Simulation summary

Within HSE06 hybrid DFT, a Mn substitutional on Ag (MnAg) (3-fold site) in monoclinic Ag2 S3 Si1 [P21/c, monoclinic] (substituted fraction x = 1/8) is found to have a calculated widest DOS gap near the Fermi level EF of 1.417 eV, a calculated E_gap (HOMO-LUMO) of 0.000 eV, a net magnetic moment of the simulation cell (spin only) of 4 Bohr magnetons and a largest local spin magnetic moment μ_spin of 4.094 Bohr magnetons. monoclinic Cu2 Mg1 Se3 Si1 Te1 [Cm, monoclinic] was studied in DFT (PBEsol), where its electron band mass equals 0.11 m_e. Within r2SCAN meta-GGA, Cl substituting for F (site 1 of 3) in CaTiF5 [C2/c] (1 in 20) is found to have a cell length a of 9.143 Å, a b-axis lattice constant of 6.626 Å, a unit-cell parameter c of 8.054 Å, a ⟨dNN⟩ (dopant site, 2-fold coordination) of 2.443 Å and a relative change in volume per atom of 5.039 %. rhombohedral Co1 In2 Ni1 Sb2 [R3m, rhombohedral] was studied in HSE12, where its near-Fermi-level density of states (DOS, window half-width ≈ 0.2 eV) equals 0.201 states/eV per atom. A neutral Ga-on-Sb antisite (next to 1 Al and 3 Ga) in Ga4Al2P3Sb3 [Pm] (24-atom cell) was studied in PBEsol+D4, where its calculated E_gap (HOMO-LUMO) equals 0.000 eV. Within DFT (PBEsol), a Se substitutional on Sb (SeSb) in monoclinic Cs2 Sb2 Sn1 [C2/c, monoclinic] (substituted fraction x = 1/12) is found to have a net magnetic moment of the simulation cell (spin only) of 1 Bohr magnetons and a largest local spin magnetic moment μ_spin of 0.072 Bohr magnetons. Within HISS, a (001)-oriented orthorhombic Cs2 Mn1 Sn1 Te4 surface [Fddd, orthorhombic] (slab thickness = 12.7 Å) is found to have an ionization energy of 5.0 eV. Within WC, Pt3Pd2 [I4/mmm] is found to have a near-Fermi-level density of states (DOS, window half-width ≈ 0.2 eV) of 1.914 states/eV per atom. Within DFT (PBEsol), a slab cut parallel to the (100) plane of Sc2 Te1 (about 8 Å thick, with hafnium in place of the outermost scandium) is found to have an electron work function of 3.8 eV. Within DFT (PBEsol), a neutral La interstitial in SrLaCoH6 [F-43m] (36-atom cell) (remark: doubtful) is found to have a net magnetic moment of the simulation cell (spin only) of 6.161 Bohr magnetons. cubic Mo13 Nb3 [Pm-3m, cubic] was studied in HISS, where its calculated E_gap equals 0.0 eV. Within DFT (PBEsol), a neutral Mo vacancy in NbW4Mo [P3m1] (36-atom cell, from the pure elements) (remark: doubtful) is found to have a defect formation enthalpy ΔHf of 4.3 eV.